Calculations on the reaction Al(CH3CH(CH2)CH3)3* → Al(CH3CH(CH2)CH3)2* + CH3CH(CH2)CH3* on Al/Ni-terminated NiAl(110) precovered with 7.3 CO per nm² (1.64 nm² cell) with optB88-vdW//rev-vdW-DF2 (remark: the same calculation in rev-vdW-DF2 missed its lab check on clean surfaces' barriers; it may split as it lands; the barrier may be far too high, as the top wasn't joined to the reactant; no saddle, as the path falls straight to the products) yield a barrier along the proposed path, relative to the adsorbed reactant of 0.73 eV.

With r2SCAN meta-GGA, we obtain for an O atom (bonded to 1 In and 2 Ga; 3.91 Å from the defect) at interstitial H (charge -1; as H on metal; nearest metals Ga at 1.5 Å, In at 2.3 Å, Ga at 2.3 Å, Ga at 3.5 Å and Ga at 3.5 Å) in amorphous In-Ga oxide (In:Ga = 1:5) (remark: such values missed their lab check; a learned potential made the glass; usually not the lowest form at this charge; includes a lasting rearrangement of the glass; the sign means little, as η is near 1) a ¹⁷O quadrupole coupling constant (C_Q) of 4.43 MHz and an EFG tensor asymmetry of 0.92.

With transition-state theory on RPBE//r²SCAN+rVV10, we obtain for the reaction PH3(g) → PH2* + H* (dissociative adsorption; PH2 goes to the In atom and H to the As atom) at two bonded surface atoms (bare In and bare As) on clean GaAs (110) facet (1.35 nm² cell) (remark: r2SCAN+rVV10 missed its lab check on barriers) a log₁₀ of the rate of crossing the barrier from the gas, per free site, in s⁻¹, at p = 1 Torr and T = 400 °C of -6.9, a log₁₀ of the rate of crossing the barrier from the gas, per free site, in s⁻¹, at p = 1 Torr and T = 550 °C of -5.1 and a log₁₀ of the rate of crossing the barrier from the gas, per free site, in s⁻¹, at p = 1 Torr and T = 700 °C of -3.8.

With RPBE, we obtain for a single In adatom at a triangular-microfacet step edge (B step) on the (0001) face of Ru a ΔE(terrace → step foot) of -0.439 eV.

Calculations on indium diffusion along the Σ11 (113)[1-10] symmetric tilt grain boundary in face-centered cubic copper with RPBE (remark: the same calculation in r2SCAN missed its lab check) yield an activation energy for diffusion along [1-10] (including any defect formation energy) of 1.15 eV, an activation energy for diffusion along [33-2] (including any defect formation energy) of 1.47 eV, a minimum activation energy over directions, referenced to bulk diffusion of -0.32 eV and an effective boundary activation energy with segregation, Q_gb + E_seg, minus the bulk activation energy (lowest-Q direction) of -0.62 eV.

Calculations on a complex of titanium incorporated on the aluminum sublattice and yttrium incorporated on the aluminum sublattice in aluminum nitride (charge -1, spin 1, about Cs symmetry, nucleus: Al with 4 N at 1.89 to 1.92 Å, 2.85 Å from the atom with the most spin) with PBEsol on HSE06 geometries (remark: the isotropic part lacks core polarization) yield an isotropic hyperfine parameter a for ²⁷Al of 4.87 MHz and a ²⁷Al anisotropic hyperfine constant b (A∥ = a + 2b) of 0.56 MHz.

Calculations on initially bare Mo(100), after adsorbing 2.5 Br per nm² (0.79 nm² cell) with RPBE//r²SCAN+rVV10 (remark: r2SCAN+rVV10 missed its lab check on level shifts; r2SCAN+rVV10's magnetism here may be an artefact) yield an electronic work function of 3.93 eV and a work function change relative to the unmodified surface of 0.02 eV.

Calculations on the elementary step Al(CH3)Cl* → AlCl* + CH3* over Al/Cu-terminated CuAl2(101) (θ phase) with r²SCAN+rVV10//rev-vdW-DF2 (remark: this method puts whole depositions too far uphill) yield a reaction energy with each species adsorbed separately of -0.01 eV.

Calculations on an interstitial germanium atom in trigonal divanadium nitride (space group P-31m, trigonal) with RPBE on r²SCAN geometries (remark: not checked against measurements) yield a heat of solution of Ge from bulk germanium of 4.77 eV.

With HSE06 on r²SCAN+rVV10 geometries, we obtain for a parallel bilayer of GaSe-type AlSe in AbbA BccB stacking (sites lettered from the bottom, anions in capitals) (remark: not checked against measurements) a change in average atomic-site electrostatic potential from the bottom layer to the top layer of 0.9 mV.

With RPBE//rev-vdW-DF2, we obtain for F adatom on Si-precovered (15.3 per nm²), Si-terminated IrSi(011) (axes b < a < c) (1.57 nm² cell) (remark: the same calculation in rev-vdW-DF2 missed its lab check on clean surfaces; the surface itself rearranges; the layer is metastable) an adsorption energy ΔE_ads (exothermic negative) of -5.29 eV and an adsorption energy penalty vs. the clean surface (positive = weaker binding) of -0.19 eV.

With RPBE//r²SCAN+rVV10, we obtain for the reaction Sn(NMe2)3* + F* + Ga(NMe2)3(g) → Sn(NMe2)4* + GaF(NMe2)2(g) at a top Sn atom (originally bonded to 6 F) on (001) SnF4 surface (1.65 nm² cell) (remark: not checked against measurements; a state may be metastable) a ΔE_uptake of the ligand of 0.27 eV.